With r2SCAN+rVV10, we obtain for the reaction [CHO2]* + Hf(NMe2)4 → NMe2* + [CHO2]Hf(NMe2)3* (Hf(NMe2)4 = tetrakis(dimethylamido)hafnium) at a full inhibitor layer of HCOOH (bound by HCOOH → CHO2* + ½ H2; 7.6 per nm²) on clean (0001) surface of ruthenium (A = 1.57 nm² per cell) (remark: an inhibitor lifts off the surface, over an unknown barrier; includes a rearrangement of the surface) a Bader charge on the reacting Ru atom in the transition state of 0.12 e, a Bader charge on the reacting O atom in the transition state of -1.29 e, a Bader charge on the reacting Hf atom in the transition state of 2.57 e and a Bader charge on the reacting N atom in the transition state of -1.12 e.